With DFT-PBEsol, we obtain for PbZn4Se5 (I4/mmm, no. 139) (at 4 gigapascals) a N(E) within ~0.2 eV of EF of 0.197 states/eV per atom. With SCAN, we obtain for AgTlGe2O6 (R-3, no. 148) (remark: doubtful) a hole eff. mass (directional harmonic avg.) of 2.362 m_0. Calculations on Mg3Ag2Se4 (P-43m, no. 215) with PET-OMat-S (machine-learned potential) yield a mean atomic volume of 26 A^3/atom. With DFT-PBEsol, we obtain for AlBP2 (P-4m2) a frequency of the lowest Γ-point optical mode (negative values denote imaginary frequencies) of 180.2 cm⁻¹. With DFT-PBE, we obtain for anatase-type SnO2 a low-frequency dielectric constant of 10. As measured, SnO2 (P42/mnm) has a static permittivity of 9 (ceramic). With DFT-PBEsol, we obtain for Al2GaSb2As (P3m1, no. 156) a theoretical density of 4.534 g/cm³, an average distance from each atom to its closest neighbor of 2.558 Å, an a-axis length of 4.245 Å, a lattice constant c of 10.37 Å and an average distance from the Sb site to its 4 nearest neighbors of 2.633 Å. With DFT-r2SCAN, we obtain for LiCaPb (P-6m2, no. 187) a frequency of the lowest Γ-point optical mode (negative values denote imaginary frequencies) of 50.21 cm⁻¹. With rev-vdW-DF2, we obtain for Pt3NiTe4 (R3m, no. 160) (-3.6% uniaxial deformation along [11-20], cell otherwise fixed) (remark: doubtful) an E(ε) − E(0) of 12.94 meV/atom.